Relaxed structures from a DFT study of these cases:
- an O vacancy with 2 N in place of 2 O beside it near the interface of amorphous HfO2 on amorphous In2O3
- an O vacancy near the interface of amorphous HfO2 on amorphous In2O3

They can include metastable forms and reference structures, such as a clean host or a free molecule. Learned potentials proposed many of the starting structures, and made any amorphous part.

A periodic cell (Hf40In52N2O155, charge +2), relaxed in r2SCAN:
249
Lattice="11 0 0 0 11 0 0 0 26.2338" pbc="T T T"
O 7.882 3.548 0.005
O 10.933 9.427 0.005
O 9.516 7.109 0.238
Hf 7.701 8.145 0.153
O 5.802 9.461 0.239
Hf 5.56 5.473 0.341
In 9.74 0.078 0.446
O 10.98 4.458 0.438
In 1.805 5.553 0.445
O 7.697 0.613 0.463
O 1.159 0.775 0.601
O 3.836 6.393 0.61
O 2.61 3.58 1.112
O 2.689 9.434 1.143
In 5.854 0.335 1.378
In 0.623 2.719 1.433
In 4.395 8.262 1.385
O 3.892 1.202 1.589
O 6.457 7.237 1.608
O 8.736 9.324 1.556
In 10.739 8.286 1.841
O 9.784 1.641 1.861
In 8.138 3.093 2.147
O 5.577 4.661 2.156
O 1.038 6.623 2.341
In 2.22 0.029 2.41
O 6.349 2.054 2.569
In 4.248 3.088 2.574
O 8.272 5.043 2.899
O 10.906 3.698 3.198
O 0.287 10.038 3.177
O 6.008 10.224 3.248
In 6.502 6.123 3.44
O 4.32 7.473 3.412
In 7.893 9.188 3.402
O 1.442 1.668 3.513
In 10.227 5.615 3.494
O 9.633 7.684 3.675
In 10.229 1.061 3.824
In 2.487 6.477 3.926
O 3.3 4.491 4.094
O 8.533 2.358 4.226
O 3.04 10.183 4.203
O 4.386 2.119 4.425
In 6.505 1.075 4.478
In 1.442 3.508 4.589
O 6.954 7.839 4.652
O 8.428 10.773 4.696
In 4.794 9.062 4.803
O 0.853 5.529 5.034
In 1.042 9.419 5.092
O 6.372 5.146 5.365
O 2.29 7.83 5.501
In 3.195 0.842 5.589
O 9.292 5.464 5.598
In 4.72 3.825 5.69
In 8.116 3.765 5.696
O 10.958 0.793 5.797
In 8.936 7.49 5.77
O 5.183 10.943 5.951
O 6.52 2.507 6.133
N 1.275 0.165 6.361
O 10.33 8.929 6.358
O 1.217 3.241 6.667
In 9.042 10.635 6.686
O 4.738 8.179 6.787
In 10.893 4.988 6.983
O 3.9 2.391 7.138
O 4.213 5.324 7.14
In 6.033 6.413 7.159
O 9.428 3.191 7.317
In 2.904 7.09 7.349
O 7.608 7.875 7.319
In 5.716 1.353 7.678
In 0.139 1.804 7.753
O 7.276 10.863 7.889
O 1.735 5.425 8.079
O 10.131 6.524 8.243
In 5.84 9.346 8.284
N 10.093 0.13 8.446
In 2.857 3.711 8.383
O 7.289 5.115 8.535
In 0.177 9.303 8.639
O 1.723 8.002 8.769
O 4.436 0.027 8.924
In 8.29 7.049 9.156
O 5.824 7.433 9.171
In 8.632 3.468 9.278
O 1.576 2.169 9.369
O 6.443 2.363 9.444
O 10.576 4.229 9.613
In 0.694 6.112 9.723
O 9.455 8.78 9.757
In 2.587 0.414 9.901
In 8.581 10.82 9.95
O 3.953 4.223 10.056
In 5.959 4.474 10.093
O 6.542 9.938 10.371
O 9.281 1.859 10.623
O 1.217 10.079 10.578
In 5.57 0.819 10.755
In 0.301 2.95 11.077
O 7.801 4.232 11.188
O 7.843 7.237 11.223
In 5.635 7.89 11.215
O 3.503 7.393 11.26
O 3.667 1.114 11.496
O 1.577 4.777 11.474
O 0.372 7.164 11.45
O 5.685 5.793 11.743
In 3.595 5.37 11.923
In 9.586 8.259 11.866
In 1.933 8.583 11.874
O 8.911 10.276 12.043
O 6.751 1.072 12.382
In 8.221 2.569 12.387
O 0.926 1.633 12.677
O 10.167 3.729 12.803
In 7.651 5.748 12.754
In 0.189 5.536 12.979
In 2.992 2.264 13.123
O 4.405 3.715 13.096
O 5.783 8.748 13.13
In 10.48 0.031 13.208
O 0.128 9.06 13.288
O 9.447 6.772 13.426
In 7.184 10.259 13.357
O 3.067 9.081 13.546
O 9.242 1.587 13.97
O 7.173 3.525 14.082
O 1.555 3.952 14.183
O 3.951 6.101 14.153
O 3.604 1.034 14.649
Hf 0.074 2.669 14.589
O 6.688 6.047 14.564
Hf 4.478 8.117 14.713
O 8.693 9.297 14.713
Hf 5.353 4.367 14.784
O 0.757 6.469 14.75
In 2.208 10.446 14.834
O 0.462 0.569 15.063
Hf 10.411 8.065 15.142
O 6.874 0.411 15.154
Hf 2.406 5.537 15.522
Hf 7.917 2.267 15.586
O 9.652 3.69 15.609
O 1.171 8.849 15.72
O 6.14 8.456 15.804
O 3.559 3.878 15.899
O 3.843 9.774 16.073
Hf 4.901 0.647 16.208
O 5.884 2.659 16.214
O 9.219 6.578 16.272
O 3.317 7.213 16.316
Hf 7.127 6.877 16.425
Hf 8.073 10.133 16.514
O 9.117 0.898 16.562
O 0.868 2.46 16.566
O 5.67 5.403 16.69
O 10.048 9.454 16.911
Hf 9.378 4.778 17.28
Hf 0.068 0.772 17.379
O 8.017 3.275 17.441
O 1.725 5.08 17.368
Hf 2.249 8.545 17.39
O 6.231 10.739 17.477
O 3.664 1.205 17.64
Hf 2.547 3.141 17.639
O 7.819 8.4 17.742
O 1.536 10.448 17.838
Hf 6.214 4.027 17.979
O 0.639 7.51 18.135
O 7.63 5.646 18.228
O 4.373 3.489 18.537
O 10.592 4.463 18.777
Hf 9.896 8.63 18.798
O 8.459 10.401 18.804
O 1.482 1.69 18.924
O 10.073 1.547 19.02
Hf 6.551 9.677 19.12
O 3.145 9.043 19.204
Hf 2.912 0.163 19.365
Hf 1.196 5.835 19.368
O 5.826 7.836 19.369
O 2.113 3.901 19.637
O 3.14 6.261 19.586
O 9.058 7.183 19.892
O 4.947 10.715 19.902
Hf 0.224 2.929 20.111
O 6.123 4.47 20.071
Hf 7.138 6.4 20.204
O 10.494 9.882 20.235
Hf 8.929 0.597 20.418
Hf 4.079 3.678 20.517
Hf 4.021 7.671 20.508
O 7.193 1.783 20.584
O 0.521 7.401 20.667
O 3.66 1.707 20.768
O 7.178 10.217 21.051
O 0.273 4.904 21.183
O 1.923 10.741 21.193
O 9.575 2.481 21.311
O 8.408 5.13 21.292
Hf 5.614 0.765 21.525
O 5.476 6.644 21.521
Hf 0.846 9.085 21.723
Hf 7.438 3.474 21.818
Hf 9.894 6.515 21.826
O 1.09 2.46 21.979
O 3.204 4.704 22.014
O 7.799 7.582 21.99
O 5.362 2.838 22.148
O 2.793 8.042 22.058
O 9.324 0.106 22.359
O 10.023 8.5 22.633
O 4.254 10.894 22.716
Hf 2.467 1.035 22.807
Hf 8.054 9.536 22.87
Hf 1.31 4.421 23.003
Hf 10.243 1.779 23.246
O 6.455 4.735 23.238
O 0.647 6.428 23.238
Hf 6.493 6.76 23.37
O 6.778 0.293 23.49
O 8.222 2.762 23.478
Hf 4.443 4.338 23.641
O 6.215 8.789 23.708
O 0.813 0.553 23.785
O 2.989 2.774 23.841
O 1.169 8.977 23.829
O 9.195 6.254 23.884
O 10.756 3.651 23.994
O 4.568 6.383 24.007
Hf 2.643 7.271 24.002
O 2.484 5.18 24.537
Hf 5.057 10.307 24.522
Hf 10.487 7.814 24.668
O 8.654 9.033 24.8
O 3.142 0.36 24.866
O 3.552 8.86 24.908
O 9.407 1.195 24.985
Hf 7.417 1.772 25.075
In 9.405 4.72 25.325
O 6.897 6.518 25.428
O 5.458 1.152 25.532
Hf 1.831 9.992 25.543
O 4.913 3.866 25.584
O 1.3 7.329 25.662
In 3.494 2.166 25.894

A periodic cell (Hf40In52N2O155, charge +3, net moment 1 μB), relaxed in r2SCAN:
249
Lattice="11 0 0 0 11 0 0 0 26.2338" pbc="T T T"
O 9.612 7.126 0.212
Hf 7.812 8.166 0.227
O 5.824 9.567 0.238
Hf 5.537 5.611 0.265
In 1.828 5.516 0.406
O 7.802 0.623 0.526
O 10.978 4.487 0.493
In 9.865 0.21 0.63
O 1.101 0.829 0.635
O 3.778 6.466 0.63
O 2.638 3.607 1.115
O 2.58 9.478 1.087
In 4.348 8.383 1.237
In 5.93 0.412 1.409
In 0.653 2.775 1.517
O 6.401 7.319 1.491
In 0.131 8.309 1.472
O 3.932 1.246 1.588
O 8.915 9.299 1.571
O 9.799 1.805 2.077
In 8.141 3.29 2.112
O 5.642 4.782 2.078
In 2.231 0.068 2.447
O 1.057 6.605 2.391
O 6.389 2.209 2.497
In 4.349 3.181 2.507
O 8.297 5.293 2.79
O 0.465 9.86 2.9
O 0.002 3.903 3.326
O 4.451 7.623 3.328
O 6.354 10.481 3.327
In 10.214 5.791 3.42
In 6.463 6.318 3.366
O 1.443 1.778 3.51
In 8.261 9.512 3.472
In 2.64 6.645 3.808
O 3.412 4.65 4.004
O 9.866 7.867 3.986
O 3.392 10.383 4.091
In 10.315 1.733 4.194
O 8.4 2.681 4.294
O 4.499 2.28 4.399
In 6.627 1.333 4.467
O 7.105 8.069 4.503
In 1.63 3.67 4.604
In 5.056 9.187 4.724
O 8.904 0.05 4.794
In 0.496 9.021 4.803
O 2.224 8.042 5.328
O 6.319 5.392 5.362
O 1.224 5.602 5.435
In 3.504 0.836 5.537
O 9.361 5.581 5.521
In 4.715 3.95 5.694
O 0.769 10.954 5.669
In 7.984 4.046 5.804
In 8.757 7.544 5.829
O 5.494 0.08 5.986
O 0.336 2.793 6.007
O 6.469 2.719 6.235
N 1.723 0.033 6.632
O 4.749 8.294 6.639
O 10.186 8.929 6.611
In 9.167 10.783 6.887
In 10.758 4.933 6.972
In 2.522 6.712 6.96
O 3.807 2.412 7.063
O 4.104 5.311 7.185
In 5.822 6.536 7.252
O 9.225 3.433 7.447
O 7.487 7.919 7.375
In 5.793 1.442 7.711
N 1.53 10.513 7.72
In 10.743 1.845 7.828
O 1.543 4.88 8.047
O 7.404 10.916 8.101
In 5.743 9.411 8.233
O 10.161 6.567 8.353
In 2.912 3.48 8.59
O 7.194 5.209 8.581
In 0.211 8.797 8.615
O 1.797 7.512 8.691
O 4.465 0.127 8.84
In 8.255 7.097 9.143
O 5.668 7.516 9.175
O 1.358 2.05 9.276
In 8.495 3.527 9.404
O 6.359 2.442 9.504
O 9.397 9.035 9.636
In 2.466 0.221 9.668
O 10.441 4.168 9.806
In 0.79 5.853 9.772
In 5.896 4.567 10.134
O 3.918 4.18 10.188
In 8.279 10.807 10.151
O 1.185 9.809 10.422
O 6.303 9.925 10.442
O 9.201 1.732 10.504
In 5.379 0.877 10.764
In 0.246 2.804 11.134
O 7.843 7.3 11.169
In 5.484 7.94 11.2
O 3.427 1.107 11.336
O 7.714 4.231 11.287
O 3.409 7.323 11.335
O 0.313 7.08 11.39
O 1.557 4.669 11.52
O 5.645 5.862 11.771
In 9.611 8.248 11.816
In 1.863 8.529 11.927
In 3.56 5.344 12.045
O 8.837 10.194 12.109
O 6.771 1.004 12.251
In 8.172 2.556 12.44
In 7.589 5.851 12.746
O 0.855 1.549 12.76
O 10.116 3.653 12.826
In 0.113 5.481 12.969
In 2.925 2.21 13.085
O 4.377 3.643 13.121
O 5.761 8.665 13.154
O 0.129 8.995 13.281
O 9.41 6.777 13.415
In 7.084 10.22 13.37
In 10.275 10.867 13.503
O 3.067 9.057 13.557
O 9.188 1.561 14.012
O 7.104 3.4 14.132
O 1.518 3.92 14.203
O 3.94 6.052 14.184
O 3.617 0.989 14.609
Hf 0.057 2.625 14.612
O 6.691 5.957 14.597
O 0.736 6.42 14.731
Hf 4.453 8.086 14.747
O 8.768 9.372 14.687
Hf 5.338 4.293 14.824
In 2.201 10.424 14.835
O 6.848 0.373 15.148
O 0.45 0.529 15.155
Hf 10.416 7.997 15.171
Hf 2.383 5.493 15.537
Hf 7.899 2.23 15.647
O 9.621 3.651 15.631
O 1.171 8.813 15.72
O 6.168 8.422 15.774
O 3.538 3.836 15.917
O 3.833 9.74 16.092
Hf 4.887 0.622 16.217
O 5.868 2.611 16.278
O 9.202 6.54 16.273
O 3.304 7.177 16.331
Hf 7.114 6.829 16.451
Hf 8.068 10.088 16.527
O 9.114 0.844 16.587
O 0.856 2.453 16.595
O 5.656 5.36 16.718
O 10.027 9.361 16.907
Hf 9.373 4.745 17.307
Hf 0.075 0.768 17.418
O 1.722 5.057 17.384
Hf 2.257 8.533 17.404
O 8.018 3.24 17.492
O 6.232 10.717 17.477
O 3.637 1.18 17.634
Hf 2.547 3.114 17.667
O 7.791 8.372 17.753
O 1.524 10.422 17.863
Hf 6.216 4 18.021
O 0.654 7.485 18.133
O 7.633 5.625 18.243
O 4.375 3.452 18.559
O 10.599 4.458 18.799
Hf 9.919 8.615 18.816
O 8.478 10.374 18.812
O 10.065 1.567 19.031
O 1.481 1.67 18.952
Hf 6.56 9.67 19.131
O 3.148 9.021 19.233
Hf 2.918 0.146 19.384
Hf 1.218 5.823 19.373
O 5.832 7.833 19.403
O 3.171 6.224 19.6
O 2.119 3.888 19.657
O 9.08 7.165 19.888
O 4.959 10.735 19.892
Hf 0.23 2.93 20.134
O 6.116 4.48 20.086
Hf 7.146 6.395 20.227
O 10.53 9.891 20.228
Hf 8.947 0.6 20.43
Hf 4.088 3.701 20.532
Hf 4.044 7.636 20.535
O 7.223 1.804 20.591
O 0.553 7.402 20.658
O 3.672 1.718 20.788
O 7.191 10.245 21.044
O 0.295 4.912 21.201
O 1.955 10.747 21.213
O 9.606 2.476 21.34
O 8.431 5.123 21.286
Hf 5.633 0.787 21.509
O 5.497 6.63 21.566
Hf 0.884 9.084 21.707
Hf 9.915 6.515 21.812
Hf 7.473 3.475 21.851
O 1.117 2.471 21.999
O 3.237 4.749 22.032
O 7.824 7.597 21.97
O 2.837 8.017 22.091
O 5.386 2.856 22.153
O 9.361 0.114 22.372
O 10.051 8.522 22.603
O 4.292 10.929 22.718
Hf 2.535 1.087 22.794
Hf 8.055 9.559 22.862
Hf 1.345 4.444 23.013
O 6.501 4.753 23.249
Hf 10.29 1.775 23.282
O 0.669 6.451 23.263
Hf 6.576 6.79 23.407
O 6.831 0.299 23.506
O 8.28 2.756 23.497
Hf 4.496 4.371 23.642
O 6.18 8.814 23.641
O 0.901 0.551 23.814
O 3.021 2.827 23.841
O 9.205 6.257 23.839
O 1.223 8.968 23.801
O 10.809 3.659 24.018
Hf 2.682 7.314 24.042
O 4.65 6.399 24.135
O 2.509 5.229 24.547
Hf 5.12 10.354 24.528
Hf 10.495 7.854 24.603
O 8.592 8.943 24.748
O 3.223 0.44 24.867
O 3.564 8.916 24.939
O 9.504 1.193 25.037
Hf 7.521 1.766 25.116
In 9.452 4.756 25.309
O 7.013 6.536 25.43
Hf 1.814 10.135 25.437
O 5.553 1.207 25.547
O 4.931 3.923 25.593
O 1.262 7.36 25.74
In 3.583 2.222 25.899
O 10.892 9.559 26.005
O 7.963 3.559 26.21

A periodic cell (Hf40In52N2O155, charge +3, net moment 1 μB), relaxed in r2SCAN:
249
Lattice="11 0 0 0 11 0 0 0 26.2338" pbc="T T T"
O 7.894 3.586 0.012
O 9.523 7.108 0.14
O 0.011 9.491 0.062
Hf 5.516 5.477 0.294
O 5.78 9.528 0.283
In 9.622 0 0.351
O 10.961 4.5 0.439
O 7.652 0.682 0.479
O 1.388 0.91 0.541
In 1.795 5.574 0.452
O 3.806 6.421 0.617
O 2.581 3.62 1.152
O 2.745 9.483 1.162
In 5.824 0.388 1.392
In 0.59 2.734 1.39
In 4.403 8.267 1.402
O 8.664 9.281 1.427
O 3.906 1.241 1.629
O 6.447 7.296 1.55
O 9.821 1.567 1.801
In 10.668 8.236 1.757
In 8.181 3.057 2.124
O 5.553 4.702 2.124
O 1.023 6.633 2.348
In 2.235 0.06 2.423
O 6.36 2.102 2.581
In 4.253 3.127 2.569
O 8.251 4.969 3.022
O 0.268 10.019 3.12
O 10.889 3.688 3.174
In 7.854 9.182 3.282
O 6.002 10.26 3.254
In 6.477 6.145 3.387
O 4.332 7.46 3.421
In 10.235 5.613 3.494
O 1.373 1.614 3.575
O 9.617 7.686 3.621
In 10.213 0.973 3.78
In 2.5 6.435 3.901
O 3.281 4.463 4.105
O 8.56 2.287 4.205
O 3.031 10.184 4.247
O 4.392 2.115 4.413
In 6.532 1.082 4.466
In 1.408 3.476 4.596
O 6.941 7.87 4.598
O 8.494 10.698 4.664
In 4.811 9.054 4.804
O 0.845 5.506 5.025
In 0.972 9.254 4.966
O 6.355 5.181 5.337
O 2.295 7.788 5.479
In 3.273 0.829 5.614
In 8.11 3.81 5.562
O 9.292 5.52 5.619
In 4.728 3.825 5.678
In 8.857 7.532 5.69
O 0.065 0.854 5.861
N 1.199 0.136 6.034
O 5.238 10.931 5.96
O 6.532 2.532 6.096
O 10.325 8.885 6.344
O 1.198 3.229 6.688
In 9.054 10.6 6.685
O 4.74 8.172 6.781
In 10.881 5.019 6.98
O 3.91 2.367 7.122
O 4.22 5.301 7.147
O 9.329 3.212 7.245
In 6.031 6.404 7.164
In 2.917 7.07 7.339
O 7.606 7.883 7.311
In 5.763 1.373 7.663
In 0.013 1.997 7.923
O 7.322 10.875 7.894
O 1.742 5.413 8.063
In 5.854 9.355 8.279
N 10.171 0.13 8.399
In 2.854 3.683 8.375
O 10.121 6.422 8.395
O 7.26 5.136 8.547
In 0.194 9.273 8.698
O 1.733 7.974 8.752
O 4.468 0.026 8.894
In 8.589 3.489 9.246
In 8.266 7.061 9.168
O 5.821 7.447 9.173
O 1.643 2.1 9.374
O 6.444 2.382 9.431
O 10.673 3.959 9.416
In 0.742 6.05 9.749
O 9.444 8.795 9.749
In 2.629 0.354 9.911
In 8.609 10.826 9.941
O 3.934 4.214 10.059
In 5.941 4.482 10.102
O 6.563 9.945 10.357
O 9.249 1.844 10.585
O 1.24 10.035 10.577
In 5.599 0.818 10.742
In 0.316 2.89 11.09
O 7.819 4.247 11.167
O 7.826 7.246 11.234
In 5.617 7.883 11.219
O 3.479 7.366 11.266
O 1.535 4.758 11.437
O 0.353 7.141 11.447
O 3.699 1.058 11.505
O 5.673 5.785 11.752
In 3.577 5.35 11.936
In 9.576 8.251 11.873
In 1.919 8.555 11.916
O 8.916 10.273 12.041
O 6.756 1.086 12.384
In 8.227 2.577 12.375
O 0.936 1.605 12.702
O 10.168 3.709 12.761
In 7.632 5.75 12.767
In 0.17 5.523 12.994
In 3.011 2.218 13.112
O 4.386 3.702 13.097
O 5.779 8.75 13.123
O 0.136 9.034 13.292
In 10.43 10.986 13.299
O 9.431 6.76 13.432
In 7.176 10.264 13.35
O 3.076 9.064 13.568
O 9.242 1.6 13.973
O 7.175 3.546 14.074
O 1.535 3.974 14.174
O 3.938 6.093 14.153
Hf 0.085 2.662 14.594
O 6.651 6.066 14.569
O 3.607 1.02 14.661
Hf 4.495 8.109 14.726
O 8.732 9.346 14.692
Hf 5.342 4.366 14.79
O 0.748 6.47 14.755
In 2.218 10.436 14.854
O 0.466 0.559 15.09
O 6.875 0.413 15.153
Hf 10.414 8.06 15.157
Hf 2.4 5.538 15.529
Hf 7.918 2.271 15.582
O 9.659 3.696 15.598
O 1.174 8.841 15.732
O 6.178 8.477 15.793
O 3.55 3.877 15.899
O 3.856 9.764 16.089
Hf 4.908 0.645 16.22
O 5.884 2.662 16.21
O 9.205 6.578 16.272
O 3.328 7.21 16.324
Hf 7.124 6.876 16.437
Hf 8.07 10.131 16.516
O 9.117 0.897 16.563
O 0.869 2.464 16.566
O 5.67 5.398 16.7
O 10.039 9.434 16.913
Hf 9.383 4.775 17.278
Hf 0.072 0.776 17.389
O 8.02 3.279 17.434
O 1.727 5.081 17.377
Hf 2.258 8.542 17.402
O 6.242 10.744 17.486
O 3.663 1.207 17.644
Hf 2.549 3.139 17.647
O 7.809 8.395 17.763
O 1.542 10.447 17.837
Hf 6.215 4.024 17.99
O 0.643 7.507 18.14
O 7.633 5.645 18.238
O 4.372 3.49 18.547
O 10.589 4.469 18.785
Hf 9.901 8.631 18.806
O 8.467 10.4 18.809
O 1.476 1.689 18.925
O 10.071 1.554 19.025
Hf 6.557 9.683 19.133
O 3.125 9.029 19.239
Hf 2.909 0.164 19.37
Hf 1.202 5.835 19.375
O 5.815 7.843 19.394
O 2.105 3.896 19.648
O 3.157 6.23 19.607
O 9.072 7.176 19.907
O 4.944 10.723 19.887
Hf 0.218 2.935 20.119
O 6.121 4.484 20.08
Hf 7.14 6.423 20.2
O 10.51 9.882 20.23
Hf 8.919 0.613 20.418
Hf 4.064 3.687 20.528
Hf 4.024 7.65 20.526
O 7.176 1.786 20.553
O 0.549 7.4 20.674
O 3.644 1.707 20.778
O 7.177 10.235 21.062
O 0.266 4.92 21.194
O 1.921 10.751 21.2
O 9.548 2.517 21.299
O 8.36 5.183 21.361
Hf 5.602 0.76 21.516
O 5.49 6.642 21.572
Hf 0.866 9.088 21.717
Hf 7.42 3.469 21.788
Hf 9.901 6.53 21.826
O 1.065 2.477 21.998
O 3.197 4.706 22.039
O 7.75 7.682 21.969
O 5.348 2.83 22.144
O 2.816 8.017 22.088
O 9.336 0.13 22.355
O 10.044 8.521 22.613
O 4.269 10.838 22.697
Hf 2.456 1.03 22.815
Hf 8.098 9.56 22.896
Hf 1.28 4.432 23.028
Hf 10.217 1.822 23.258
O 6.46 4.673 23.288
O 0.603 6.437 23.281
O 8.159 2.678 23.423
Hf 6.597 6.675 23.373
O 6.758 0.217 23.49
Hf 4.428 4.316 23.664
O 0.799 0.596 23.803
O 9.087 6.355 23.834
O 1.211 9.006 23.826
O 2.947 2.777 23.867
O 10.671 3.727 23.984
Hf 2.693 7.276 24.03
O 4.646 6.353 24.096
O 6.474 8.672 24.12
O 2.484 5.2 24.544
Hf 5.087 10.341 24.53
Hf 10.523 7.869 24.653
O 3.176 0.337 24.812
O 8.85 9.223 24.835
O 3.608 8.85 24.922
O 9.378 1.274 25.008
Hf 7.383 1.865 25.101
In 9.364 4.897 25.384
O 5.432 1.169 25.511
O 6.989 6.397 25.461
O 4.874 3.833 25.609
Hf 1.882 9.992 25.559
O 1.332 7.38 25.671
In 3.366 2.13 25.932
Hf 7.537 8.238 26.153

A periodic cell (Hf40In52N2O155, charge +4, net moment 2 μB), relaxed in r2SCAN:
249
Lattice="11 0 0 0 11 0 0 0 26.2338" pbc="T T T"
O 9.494 6.986 0.063
O 10.975 9.379 0.067
O 7.661 0.279 0.257
Hf 5.59 5.462 0.313
O 5.676 9.458 0.299
In 9.734 0 0.434
In 1.838 5.49 0.406
O 10.904 4.52 0.502
O 1.132 0.789 0.664
O 3.834 6.316 0.695
O 2.546 3.527 1.107
O 2.646 9.426 1.221
In 0.498 2.715 1.267
In 5.855 0.317 1.358
In 4.329 8.218 1.398
O 6.406 7.238 1.496
O 8.727 9.125 1.48
O 3.905 1.195 1.593
In 10.63 7.936 1.591
O 9.633 1.687 1.762
In 8.051 3.255 2.066
O 5.739 4.597 2.128
O 1.084 6.453 2.317
In 2.198 0.092 2.45
O 6.458 1.994 2.413
In 4.25 3.095 2.543
O 8.444 5.191 2.8
O 10.996 3.358 3.323
In 6.569 6.197 3.349
In 7.992 9.357 3.336
O 6.074 10.273 3.276
O 0.199 10.508 3.269
O 4.415 7.459 3.448
In 10.382 5.474 3.521
O 10.127 7.809 3.747
In 10.097 1.291 3.778
O 2.099 1.701 3.887
In 2.57 6.443 3.889
O 3.394 4.5 4.077
O 8.426 2.54 4.199
O 3.013 10.118 4.219
In 6.609 1.194 4.438
O 4.725 2.222 4.365
O 7.208 7.876 4.51
In 1.575 3.48 4.721
O 8.504 10.905 4.716
In 0.736 9.143 4.764
In 4.827 9.117 4.764
O 0.93 5.441 5.025
O 6.432 5.264 5.315
In 3.391 0.881 5.365
O 2.167 7.813 5.416
O 9.38 5.5 5.571
In 4.811 3.888 5.664
In 8.95 7.503 5.715
O 0.133 0.885 5.842
In 8.084 3.882 5.757
O 5.273 10.971 5.909
N 1.146 0.199 6.115
O 6.552 2.591 6.23
O 10.299 8.976 6.363
O 4.73 8.206 6.719
In 8.958 10.614 6.748
O 1.139 3.206 6.782
O 3.833 2.375 6.986
In 10.897 4.991 7.025
O 4.221 5.348 7.091
In 6.019 6.46 7.164
O 9.335 3.236 7.317
In 2.88 7.111 7.261
O 7.633 7.885 7.286
In 5.681 1.387 7.659
O 7.258 10.888 7.934
O 1.762 5.434 8.049
In 10.978 2.033 8.106
In 2.842 3.668 8.345
In 5.794 9.382 8.292
N 10.136 0.151 8.403
O 10.124 6.413 8.393
O 7.251 5.151 8.53
O 1.715 7.994 8.7
In 0.184 9.305 8.7
O 4.434 0.042 8.867
O 5.789 7.47 9.14
In 8.265 7.075 9.159
In 8.573 3.519 9.303
O 1.677 2.106 9.434
O 6.382 2.404 9.429
O 10.686 3.936 9.453
In 0.791 6.098 9.745
O 9.426 8.814 9.737
In 2.625 0.334 9.933
O 3.902 4.229 10.028
In 8.589 10.836 9.979
In 5.908 4.496 10.086
O 6.512 9.945 10.376
O 9.211 1.856 10.582
O 1.227 10.019 10.555
In 5.602 0.845 10.734
In 0.361 2.921 11.157
O 7.78 4.264 11.18
O 7.802 7.255 11.213
O 3.438 7.383 11.242
In 5.578 7.9 11.198
O 1.528 4.804 11.448
O 0.325 7.158 11.439
O 3.717 0.988 11.526
O 5.642 5.807 11.725
In 3.558 5.371 11.944
In 9.551 8.259 11.867
In 1.888 8.57 11.938
O 8.859 10.265 12.057
O 6.738 1.116 12.39
In 8.221 2.598 12.389
O 1 1.678 12.757
O 10.148 3.728 12.765
In 7.591 5.781 12.767
In 0.144 5.549 13.008
In 3.051 2.193 13.096
O 4.38 3.711 13.083
O 5.756 8.728 13.115
O 0.118 9.014 13.303
In 7.089 10.277 13.337
O 9.396 6.775 13.435
O 3.072 9.056 13.574
In 10.209 10.855 13.565
O 9.229 1.634 13.989
O 7.161 3.555 14.093
O 3.912 6.098 14.144
O 1.487 4.054 14.202
Hf 0.101 2.67 14.58
O 6.601 6.085 14.566
O 3.613 1.017 14.67
Hf 4.49 8.108 14.735
O 8.762 9.434 14.662
Hf 5.327 4.364 14.795
O 0.728 6.492 14.779
In 2.211 10.446 14.834
O 0.458 0.563 15.118
O 6.856 0.41 15.159
Hf 10.413 8.035 15.182
Hf 2.387 5.539 15.528
Hf 7.91 2.275 15.598
O 9.651 3.688 15.609
O 1.161 8.867 15.729
O 6.213 8.505 15.767
O 3.537 3.873 15.892
O 3.848 9.762 16.091
Hf 4.899 0.642 16.234
O 5.873 2.659 16.224
O 9.167 6.569 16.264
O 3.328 7.215 16.326
Hf 7.102 6.873 16.449
Hf 8.038 10.121 16.53
O 9.106 0.876 16.56
O 0.873 2.47 16.562
O 5.655 5.39 16.702
O 9.999 9.381 16.9
Hf 9.369 4.767 17.279
Hf 0.069 0.794 17.393
O 1.728 5.077 17.381
Hf 2.248 8.552 17.39
O 8.015 3.268 17.452
O 6.229 10.746 17.508
Hf 2.544 3.136 17.647
O 3.649 1.197 17.658
O 7.777 8.386 17.776
O 1.509 10.444 17.853
Hf 6.206 4.014 17.992
O 0.633 7.496 18.111
O 7.617 5.638 18.239
O 4.364 3.481 18.546
O 10.584 4.462 18.78
Hf 9.898 8.623 18.809
O 8.464 10.39 18.808
O 1.462 1.689 18.928
O 10.051 1.56 19.024
Hf 6.549 9.673 19.147
O 3.103 9.027 19.233
Hf 2.895 0.158 19.378
Hf 1.204 5.827 19.351
O 5.797 7.835 19.387
O 3.155 6.22 19.599
O 2.099 3.889 19.651
O 9.051 7.176 19.903
O 4.926 10.692 19.921
Hf 0.206 2.932 20.116
O 6.109 4.469 20.081
Hf 7.119 6.408 20.193
O 10.504 9.885 20.231
Hf 8.92 0.6 20.423
Hf 4.059 3.68 20.525
Hf 4.01 7.649 20.51
O 7.169 1.775 20.569
O 0.539 7.396 20.639
O 3.647 1.7 20.782
O 7.178 10.232 21.064
O 0.259 4.904 21.188
O 1.912 10.748 21.212
O 9.551 2.501 21.31
O 8.36 5.16 21.32
Hf 5.596 0.758 21.526
O 5.465 6.627 21.557
Hf 0.856 9.075 21.703
Hf 7.424 3.458 21.797
Hf 9.897 6.501 21.786
O 1.06 2.462 22.009
O 3.192 4.699 22.04
O 7.719 7.676 21.966
O 2.805 8.023 22.077
O 5.351 2.835 22.15
O 9.337 0.114 22.371
O 10.036 8.492 22.578
O 4.246 10.859 22.74
Hf 2.443 1.019 22.829
Hf 8.093 9.542 22.885
Hf 1.283 4.416 23.008
O 0.635 6.426 23.246
Hf 10.231 1.802 23.268
O 6.473 4.689 23.282
O 8.169 2.639 23.428
Hf 6.555 6.693 23.359
O 6.748 0.221 23.48
Hf 4.442 4.314 23.65
O 0.801 0.569 23.823
O 9.119 6.296 23.776
O 1.185 8.975 23.83
O 2.987 2.75 23.856
O 10.699 3.707 24.014
Hf 2.665 7.253 24.001
O 4.614 6.362 24.068
O 6.428 8.705 24.109
O 2.482 5.169 24.537
Hf 5.059 10.324 24.538
Hf 10.502 7.812 24.598
O 8.837 9.115 24.794
O 3.139 0.323 24.911
O 3.563 8.824 24.939
O 9.46 1.283 25.062
Hf 7.441 1.74 25.076
In 9.337 4.859 25.347
O 6.979 6.444 25.423
O 5.458 1.153 25.52
O 4.87 3.853 25.606
Hf 1.85 9.93 25.578
O 1.312 7.317 25.679
In 3.489 2.148 25.9
O 7.833 3.561 26.169
Hf 7.486 8.289 26.154
